Within r²SCAN, LaCo2B2N (I4/mmm) is found to have a ρ$_{ph}$(300 K) along the best-conducting direction (r2SCAN) of 19.60 μΩ·cm.
N$_{2}$ScZr (P4/mmm, #123) was studied in r²SCAN, where its ρ$_{ph}$(300 K) along the best-conducting direction (r2SCAN) equals 10.14 μΩ·cm, its resistivity anisotropy ρ$_{max}$/ρ$_{min}$ (r2SCAN) equals 1.09, its resistivity due to phonon scattering at 77 K, calculated with Ziman's formula equals 0.57 μΩ·cm, its temperature coefficient of the phonon-limited resistivity at 300 K in r2SCAN equals 0.48 % per K, its Drude relaxation time at 300 K (r2SCAN) equals 10.3 fs and its unscreened plasma frequency ω$_{p}$ from the r²SCAN functional equals 6.65 eV.
Within r²SCAN, GaNbZn$_{2}$ (P4$_{2}$/mmc, #131) is found to have a ρ$_{ph}$(300 K) along the best-conducting direction (r2SCAN) of 6.79 μΩ·cm, a resistivity anisotropy ρ$_{max}$/ρ$_{min}$ (r2SCAN) of 1.04, a resistivity due to phonon scattering at 77 K, calculated with Ziman's formula of 0.86 μΩ·cm, a temperature coefficient of the phonon-limited resistivity at 300 K in r2SCAN of 0.37 % per K, a Drude relaxation time at 300 K (r2SCAN) of 27.9 fs and an unscreened plasma frequency ω$_{p}$ from the r²SCAN functional of 5.01 eV.
Within r²SCAN, ScCuBe4 (Cmmm) is found to have a ρ$_{ph}$(300 K) along the best-conducting direction (r2SCAN) of 9.75 μΩ·cm, a resistivity anisotropy ρ$_{max}$/ρ$_{min}$ (r2SCAN) of 1.29, a phonon contribution to the resistivity at 77 K (Ziman formula, r2SCAN meta-GGA) of 0.81 μΩ·cm, a phonon-limited (1/ρ)(dρ/dT) at T = 300 K of 0.464 % per K, a Drude relaxation time at 300 K (r2SCAN) of 14.1 fs and an unscreened plasma frequency ω$_{p}$ from the r²SCAN functional of 5.62 eV.
Hg$_{3}$Pd$_{5}$ (Cmmm, #65) was studied in r²SCAN, where its ρ$_{ph}$(300 K) along the best-conducting direction (r2SCAN) equals 4.05 μΩ·cm, its resistivity anisotropy ρ$_{max}$/ρ$_{min}$ (r2SCAN) equals 1.3, its resistivity due to phonon scattering at 77 K, calculated with Ziman's formula equals 0.93 μΩ·cm, its temperature coefficient of the phonon-limited resistivity at 300 K in r2SCAN equals 0.346 % per K, its Drude relaxation time at 300 K (r2SCAN) equals 36.2 fs and its unscreened plasma frequency ω$_{p}$ from the r²SCAN functional equals 5.40 eV.
Y2AsTe (P63/mmc) was studied in r²SCAN, where its ρ$_{ph}$(300 K) along the best-conducting direction (r2SCAN) equals 19.56 μΩ·cm, its resistivity anisotropy ρ$_{max}$/ρ$_{min}$ (r2SCAN) equals 8.15, its phonon contribution to the resistivity at 77 K (Ziman formula, r2SCAN meta-GGA) equals 4.45 μΩ·cm, its temperature coefficient of the phonon-limited resistivity at 300 K in r2SCAN equals 0.36 % per K, its Drude relaxation time at 300 K (r2SCAN) equals 14.9 fs and its unscreened plasma frequency ω$_{p}$ from the r²SCAN functional equals 3.45 eV.
Within r²SCAN, MgN$_{3}$Ti$_{2}$ (Immm, #71) is found to have a ρ$_{ph}$(300 K) along the best-conducting direction (r2SCAN) of 22.93 μΩ·cm, a resistivity anisotropy ρ$_{max}$/ρ$_{min}$ (r2SCAN) of 1.58, a phonon contribution to the resistivity at 77 K (Ziman formula, r2SCAN meta-GGA) of 1.43 μΩ·cm, a temperature coefficient of the phonon-limited resistivity at 300 K in r2SCAN of 0.473 % per K, an electron mean free time in the Drude model at 300 K of 8.8 fs and an unscreened plasma frequency ω$_{p}$ from the r²SCAN functional of 4.57 eV.
Within r²SCAN, Ga$_{2}$InNi$_{3}$ (P6/mmm, #191) is found to have a ρ$_{ph}$(300 K) along the best-conducting direction (r2SCAN) of 3.78 μΩ·cm, a resistivity anisotropy ρ$_{max}$/ρ$_{min}$ (r2SCAN) of 7.32, a phonon contribution to the resistivity at 77 K (Ziman formula, r2SCAN meta-GGA) of 1.42 μΩ·cm, a temperature coefficient of the phonon-limited resistivity at 300 K in r2SCAN of 0.36 % per K, an electron mean free time in the Drude model at 300 K of 18.1 fs and an unscreened plasma frequency ω$_{p}$ from the r²SCAN functional of 5.51 eV.
the lutetium thallium nitride Lu3TlN (Pm-3m) was studied in r²SCAN, where its ρ$_{ph}$(300 K) along the best-conducting direction (r2SCAN) equals 24.27 μΩ·cm, its resistivity anisotropy ρ$_{max}$/ρ$_{min}$ (r2SCAN) equals 1, its phonon contribution to the resistivity at 77 K (Ziman formula, r2SCAN meta-GGA) equals 3.99 μΩ·cm, its temperature coefficient of the phonon-limited resistivity at 300 K in r2SCAN equals 0.38 % per K, its electron mean free time in the Drude model at 300 K equals 17.9 fs and its unscreened plasma frequency ω$_{p}$ from the r²SCAN functional equals 3.36 eV.
Ti2CN (I41/amd) was studied in r²SCAN, where its ρ$_{ph}$(300 K) along the best-conducting direction (r2SCAN) equals 12.71 μΩ·cm, its resistivity anisotropy ρ$_{max}$/ρ$_{min}$ (r2SCAN) equals 1.7, its phonon contribution to the resistivity at 77 K (Ziman formula, r2SCAN meta-GGA) equals 0.68 μΩ·cm, its phonon-limited (1/ρ)(dρ/dT) at T = 300 K equals 0.50 % per K, its Drude relaxation time at 300 K (r2SCAN) equals 10.7 fs and its unscreened plasma frequency ω$_{p}$ from the r²SCAN functional equals 5.58 eV.
AsSiTi (P4/nmm, #129) was studied in r²SCAN, where its ρ$_{ph}$(300 K) along the best-conducting direction (r2SCAN) equals 16.44 μΩ·cm, its resistivity anisotropy ρ$_{max}$/ρ$_{min}$ (r2SCAN) equals 4.66, its resistivity due to phonon scattering at 77 K, calculated with Ziman's formula equals 2.58 μΩ·cm, its temperature coefficient of the phonon-limited resistivity at 300 K in r2SCAN equals 0.389 % per K, its Drude relaxation time at 300 K (r2SCAN) equals 10.1 fs and its unscreened plasma frequency ω$_{p}$ from the r²SCAN functional equals 4.66 eV.
Ir$_{2}$Si$_{2}$Sr (I4/mmm, #139) was studied in r²SCAN, where its ρ$_{ph}$(300 K) along the best-conducting direction (r2SCAN) equals 11.18 μΩ·cm, its resistivity anisotropy ρ$_{max}$/ρ$_{min}$ (r2SCAN) equals 1.68, its phonon contribution to the resistivity at 77 K (Ziman formula, r2SCAN meta-GGA) equals 2.21 μΩ·cm, its temperature coefficient of the phonon-limited resistivity at 300 K in r2SCAN equals 0.381 % per K, its Drude relaxation time at 300 K (r2SCAN) equals 18.0 fs and its unscreened plasma frequency ω$_{p}$ from the r²SCAN functional equals 4.22 eV.
B2 IrSc was studied in r²SCAN, where its ρ$_{ph}$(300 K) along the best-conducting direction (r2SCAN) equals 3.08 μΩ·cm.
Within r²SCAN, ScMo2 (Fd-3m) is found to have a ρ$_{ph}$(300 K) along the best-conducting direction (r2SCAN) of 23.17 μΩ·cm, a resistivity anisotropy ρ$_{max}$/ρ$_{min}$ (r2SCAN) of 1, a phonon contribution to the resistivity at 77 K (Ziman formula, r2SCAN meta-GGA) of 3.81 μΩ·cm, a temperature coefficient of the phonon-limited resistivity at 300 K in r2SCAN of 0.359 % per K, a Drude relaxation time at 300 K (r2SCAN) of 6.5 fs and an unscreened plasma frequency ω$_{p}$ from the r²SCAN functional of 5.70 eV.
MoP$_{4}$V$_{3}$ (P-6m2, #187) was studied in r²SCAN, where its ρ$_{ph}$(300 K) along the best-conducting direction (r2SCAN) equals 27.28 μΩ·cm, its resistivity anisotropy ρ$_{max}$/ρ$_{min}$ (r2SCAN) equals 1.1, its phonon contribution to the resistivity at 77 K (Ziman formula, r2SCAN meta-GGA) equals 2.02 μΩ·cm, its phonon-limited (1/ρ)(dρ/dT) at T = 300 K equals 0.43 % per K, its Drude relaxation time at 300 K (r2SCAN) equals 22.7 fs and its unscreened plasma frequency ω$_{p}$ from the r²SCAN functional equals 2.72 eV.
CrB-type calcium monosilicide (Cmcm, #63) was studied in r²SCAN, where its ρ$_{ph}$(300 K) along the best-conducting direction (r2SCAN) equals 23.69 μΩ·cm, its resistivity anisotropy ρ$_{max}$/ρ$_{min}$ (r2SCAN) equals 2.89, its phonon contribution to the resistivity at 77 K (Ziman formula, r2SCAN meta-GGA) equals 3.75 μΩ·cm, its temperature coefficient of the phonon-limited resistivity at 300 K in r2SCAN equals 0.39 % per K, its Drude relaxation time at 300 K (r2SCAN) equals 18.1 fs and its unscreened plasma frequency ω$_{p}$ from the r²SCAN functional equals 2.71 eV.